Computed values

Task: estimate the r²SCAN result for TaBe2N3 [Cc].
Answer: calculated direct gap Eg^dir 2.64 eV